Simulation summary

- monoclinic La$_2$YIn$_3$Te$_6$ (lanthanum yttrium indium telluride) (C2/m): PET-OMat-S (machine-learned potential) Hill shear modulus 17.29 GPa, polycrystalline Young's modulus (Hill) 42.68 GPa, isotropic Poisson ratio (VRH) 0.234, polycrystalline longitudinal sound velocity 2.985 km/s, transverse elastic wave velocity in the polycrystal 1.759 km/s, elastic-constant Debye temperature T$_D$ 174.8 K
- trigonal Ba$_2$SrRuSb$_2$O$_6$ (P$\bar{3}$m1): MACE-MPA-0 (machine-learned potential) Hill shear modulus 15.81 GPa, polycrystalline Young's modulus (Hill) 43.94 GPa, stiffness matrix element C11 96.93 GPa, stiffness matrix element C12 54.17 GPa, stiffness matrix element C13 36.81 GPa, stiffness matrix element C33 149.8 GPa
- hexagonal Mo-Co compound MoCo$_5$ (P$\bar{6}$2m): MACE-MPA-0 (machine-learned potential) Hill shear modulus 97.39 GPa, polycrystalline Young's modulus (Hill) 253.4 GPa, stiffness matrix element C11 352.1 GPa, stiffness matrix element C12 163.1 GPa, stiffness matrix element C13 120.7 GPa, stiffness matrix element C33 395.6 GPa
- monoclinic ordered Al$_2$Se$_{1.5}$S$_{1.5}$ (Cm): PET-OMat-S+D3(BJ) (machine-learned potential) Hill shear modulus 21.77 GPa, polycrystalline Young's modulus (Hill) 54.92 GPa, ω$_{max}$(Γ) of the simulation cell 482.2 cm-1, formation energy referenced to the Cmc21 phases of Al$_2$S$_3$ and Al$_2$Se$_3$ 13.80 meV/atom, isotropic Poisson ratio (VRH) 0.261
- orthorhombic CuSbS (Pnma): GGA-PBEsol Hill shear modulus 23.49 GPa, polycrystalline Young's modulus (Hill) 63.01 GPa, isotropic Poisson ratio (VRH) 0.341, polycrystalline longitudinal sound velocity 4.206 km/s, transverse elastic wave velocity in the polycrystal 2.064 km/s, elastic-constant Debye temperature T$_D$ 246.9 K
- NbCl3Br (C2/m): rev-vdW-DF2 Hill shear modulus 9.57 GPa, polycrystalline Young's modulus (Hill) 24.45 GPa, isotropic Poisson ratio (VRH) 0.278
- monoclinic InCuHfS$_3$ (indium copper hafnium sulfide) (P2$_1$/m): PET-OMat-S (machine-learned potential) Hill shear modulus 20.28 GPa, polycrystalline Young's modulus (Hill) 51.70 GPa, ω$_{max}$(Γ) of the simulation cell 321.4 cm-1, isotropic Poisson ratio (VRH) 0.275, polycrystalline longitudinal sound velocity 3.405 km/s, transverse elastic wave velocity in the polycrystal 1.898 km/s
- orthorhombic ordered CdSe$_{0.25}$Te$_{0.75}$ (Amm2): r²SCAN Hill shear modulus 14.32 GPa, polycrystalline Young's modulus (Hill) 38.66 GPa, isotropic Poisson ratio (VRH) 0.350, polycrystalline longitudinal sound velocity 3.321 km/s, transverse elastic wave velocity in the polycrystal 1.595 km/s, elastic-constant Debye temperature T$_D$ 165.4 K
- ScCoBN (P4/nmm): PET-OMat-S (machine-learned potential) Hill shear modulus 114.0 GPa, polycrystalline Young's modulus (Hill) 289.2 GPa, stiffness matrix element C11 317.8 GPa, stiffness matrix element C12 126.8 GPa, stiffness matrix element C13 152.0 GPa, stiffness matrix element C33 394.6 GPa
- monoclinic W-Pd-Au compound WPd$_2$Au$_2$ (Cm): EAM (force field) Hill shear modulus 33.94 GPa, polycrystalline Young's modulus (Hill) 95.10 GPa, ω$_{max}$(Γ) of the simulation cell 158.7 cm-1, formation energy referenced to the I4/m phases of WPd$_4$ and WAu$_4$ -23.84 meV/atom, isotropic Poisson ratio (VRH) 0.401, polycrystalline longitudinal sound velocity 3.589 km/s
- Hg2Zn2S3Te (P3m1): MACE-MPA-0 (machine-learned potential) Hill shear modulus 14.64 GPa, polycrystalline Young's modulus (Hill) 39.64 GPa, stiffness matrix element C11 60.89 GPa, stiffness matrix element C12 32.26 GPa, stiffness matrix element C13 34.22 GPa, stiffness matrix element C33 89.37 GPa
- Zr2Ti2PdAu (I-4m2): PET-OMat-S (machine-learned potential) Hill shear modulus 33.17 GPa, polycrystalline Young's modulus (Hill) 91.11 GPa, ω$_{max}$(Γ) of the simulation cell 246.8 cm-1, formation energy referenced to the P4/mmm phases of Zr$_4$PdAu and Ti$_4$PdAu 28.91 meV/atom, isotropic Poisson ratio (VRH) 0.373, polycrystalline longitudinal sound velocity 4.386 km/s
- In3PAs2 (Pm): MACE-MPA-0 (machine-learned potential) Hill shear modulus 23.19 GPa, polycrystalline Young's modulus (Hill) 61.42 GPa, isotropic Poisson ratio (VRH) 0.324, Vickers hardness predicted by an empirical model 3.502 GPa
- RhCo4Al5 (P4/mmm): PET-OMat-S (machine-learned potential) Hill shear modulus 98.77 GPa, polycrystalline Young's modulus (Hill) 249.9 GPa, stiffness matrix element C11 259.4 GPa, stiffness matrix element C12 139.5 GPa, stiffness matrix element C13 130.3 GPa, stiffness matrix element C33 276.0 GPa
- tetragonal Zr$_2$MoGe$_2$ (zirconium molybdenum germanide) (P4/mbm): PET-OMat-S (machine-learned potential) Hill shear modulus 91.91 GPa, polycrystalline Young's modulus (Hill) 228.1 GPa, stiffness matrix element C11 264.8 GPa, stiffness matrix element C12 111.4 GPa, stiffness matrix element C13 88.81 GPa, stiffness matrix element C33 222.1 GPa
- TaPO5 (P4/nmm): GGA-PBEsol Hill shear modulus 73.58 GPa, polycrystalline Young's modulus (Hill) 189.3 GPa, stiffness matrix element C11 362.4 GPa, stiffness matrix element C12 51.71 GPa, stiffness matrix element C13 80.70 GPa, stiffness matrix element C33 208.5 GPa